Crystal & Symmetry & System & Theory & Remark & Result \\
\hline
indium gallium zinc oxide & R3m & Pt$_{Zn}$ defect, ordered structure, charge state +2, 2 unpaired electrons, free-carrier scattering neglected, defect concentration 1 × 10²⁰ cm⁻³ & PBEsol (partly with r2SCAN force constants) + T-matrix and Boltzmann transport & the same calculation in r2SCAN missed its lab check on dopants that give free carriers; the defect's scattering is probably a little low; leaves out scattering by the defect's spin or reorientation; the real, disordered material conducts heat much less well & κ$_{lat}$ perpendicular to c at 300 K 15.3 W/(m K); phonon thermal conductivity parallel to the c-axis at T = 300 K 12.1 W/(m K) \\
bare tungsten(110) & - & reaction Mo(NtBu)2(NMe2)2 → Mo(NtBu)(NMe2)2* + NtBu* (Mo(NtBu)2(NMe2)2 = bis(tert-butylimido)bis(dimethylamido)molybdenum) at a full inhibitor layer of butylphosphonic acid (bound by BuPO3H2 → PC4H10O3* + ½ H2; 5.4 per nm²), supercell area of 1.48 nm² & rev-vdW-DF2//r2SCAN+rVV10 & not checked against measurements; a structure isn't fully relaxed; a surface atom is drawn up, over an unknown barrier; its electronic state is in doubt; the inhibitors move aside, over an unknown barrier; the top may be a constrained point on the way into the layer & apparent barrier (transition state vs. separated reactants) 10.71 eV; change in transition-state energy on inhibition, inhibited minus uninhibited, most favourable site on each surface 15.16 eV \\